Computed values

formula, symmetry, case, method, remark, result
Mg3V2S8, R-3m, -, DFT-PBEsol, -, mean atomic volume 21.2 Å^3/atom
PbHgS2, P3m1, at 2 GPa, HSE06@PBE, -, theoretical energy gap 1.43 eV
monoclinic VO2, "C2/m, No. 12", at the lattice parameters of MnO2, DFT-r2SCAN, -, mean nearest-neighbour (NN) spacing 1.849 Å; mean bond length between the V site and its 6 nearest neighbours 1.896 Å
monoclinic ordered ZnSiAs1.5Sb0.5, "C2, No. 5", -, DFT-r2SCAN, -, compression modulus 71 GPa
hexagonal GeHF3, "P63, No. 173", under 8 GPa, rVV10, -, theoretical minimum direct energy gap 6.118 eV
rock-salt KBr, Fm-3m, +1.5% uniaxial strain along [111], DFT-r2SCAN, -, elastic strain energy 0.191 meV per atom; axial stress under uniaxial loading (tensile positive) 0.222 GPa
tetragonal Zr8CoNiGa2, "P422, No. 89", -, MACE-MPA-0 (machine-learned potential), -, mean atomic volume 19.5 Å^3/atom
monoclinic Ba2AcLaO4I2, "Cm, No. 8", -, MACE-MPA-0 (machine-learned potential), -, transverse wave speed c_T in a polycrystalline solid 1.630 km/s; elastic Debye temperature θ_D 178.8 K
HgCl2, Cmc21, on the lattice of HgBr2, r²SCAN+rVV10, -, m_e* 0.64 m_e
tetragonal TiMnPtZn, "I-4m2, No. 119", -, DFT-r2SCAN, doubtful: it includes the strain energy of another functional's geometry, E_form -0.50 eV atom⁻¹
V7Ru, I4/mmm, -, DFT-HSE06, -, E_form -0.24 eV atom⁻¹
tetragonal ordered LaOI0.25Br0.75, "I4mm, No. 107", -, rev-vdW-DF2, -, mean atomic volume 22.7 Å^3/atom
orthorhombic Ti2FeIr2PdZnGa, "I212121, No. 24", +2.4% uniaxial deformation along [100], DFT-PBEsol, -, cell length a 5.866 Å; unit-cell parameter b 5.959 Å; unit-cell edge length c 12.49 Å; mass per unit volume 11.83 g cm⁻³; mean nearest-neighbour (NN) spacing 2.581 Å; d_min(Zn–first shell) 2.592 Å
Cs2RuI6, Fm-3m, -, SCAN+rVV10, -, DOS within ~0.2 eV of E_F 0.709 states/eV per atom; spin polarisation near the Fermi level -99.70 %; maximum local spin moment 1.458 μ_B
rhombohedral Ba2PtCu, "R3m, No. 160", -2.25% (0001) biaxial strain, DFT-r2SCAN, -, mean atomic volume 35.7 Å^3/atom
tetragonal Ba5Sb2OSe, "P4/mmm, No. 123", -, DFT (LDA), doubtful: it includes the strain energy of another functional's geometry, E_form -1.79 eV atom⁻¹
rhombohedral Ba2LaRuO6, "R-3, No. 148", "+1.6% uniaxial deformation along [1-100], cell otherwise fixed", TASK, -, theoretical energy gap 1.33 eV
GeH3Cl, Cmc21, at 4 GPa, DFT (LDA), -, theoretical minimum direct energy gap 4.324 eV
trigonal W2TiMoTe8, "P3m1, No. 156", -, vdW-DF-cx, doubtful: it includes the strain energy of another functional's geometry, E_form -0.18 eV atom⁻¹
CuV2O6, P-1, -, DFT-HSE06, -, maximum first-shell O–neighbour separation r_max 1.974 Å
trigonal Li9Mg2CoO3, "P-3m1, No. 164", -, DFT-r2SCAN, "doubtful: the run may have ended in a false, metastable or unconverged electronic or spin state", E_form -0.72 eV atom⁻¹
tetragonal Sc2Ni9Ga, "P4/mmm, No. 123", +1.2% (001) biaxial strain, DFT-PBEsol, -, magnetization M 0.11 Bohr magnetons per atom
tetragonal ordered Hf0.5Zr0.5IrCoIn, "P-4m2, No. 115", -1.6% (001) biaxial strain, DFT (LDA), doubtful, mean atomic volume 15.5 Å^3/atom
La5Ge4, C2/m, -, PET-OMAD-S (machine-learned potential), -, compression modulus 53 GPa
trigonal Lu2CCl2, "P-3m1, No. 164", at the lattice parameters of Sc2CCl2, PBEsol+U+SOC, -, m_e* 0.28 m_e
cubic GeH4, "I-43m, No. 217", -, RPA@r²SCAN, -, E_form 0.11 eV atom⁻¹
trigonal SnSeO, "P31, No. 144", -, B1WC, -, theoretical minimum direct energy gap 2.300 eV
Ag5PO4F2, Amm2, +1.5% uniaxial strain along [100], DFT-PBEsol, -, mean atomic volume 13.6 Å^3/atom
cubic Hf4GaO8, "F-43m, No. 216", -, SevenNet-0 (machine-learned potential), without LO-TO splitting, ω_max(Γ) 478 cm^-1
rhombohedral Mg2Sc2Pt3, "R-3m, No. 166", -, DFT-HSE06, -, theoretical energy gap 0.00 eV
orthorhombic ordered Sn0.25Ge0.125Si0.625, "Imm2, No. 44", -, MS1, -, m_e* 0.19 m_e
Ti3MoCN, Amm2, -, MACE-MPA-0 (machine-learned potential), -, Hill-averaged shear modulus G_H 98.41 GPa; E_VRH 257.6 GPa; VRH Poisson's ratio 0.309; polycrystalline longitudinal sound velocity 7.785 km/s; transverse wave speed c_T in a polycrystalline solid 4.096 km/s; elastic Debye temperature θ_D 587.1 K